| Formula | Space group | System | Method | Calculated VBM–CBM gap [eV] |
|---|---|---|---|---|
| Ru$_{3}$Sc$_{3}$Ge$_{2}$Si(10$\bar{1}$0) surface | P$\bar{6}$2m | slab thickness = 17.9 Å | HSE06 | 0.00 |
| BeHg3S4 | I-42m | - | PBEsol | 0.43 |